First-principles data

When hexagonal SrLaAgBr₆ [P-6] is calculated with DD-r2SCANH with spin-orbit coupling, the theoretical band gap is 5.3 eV.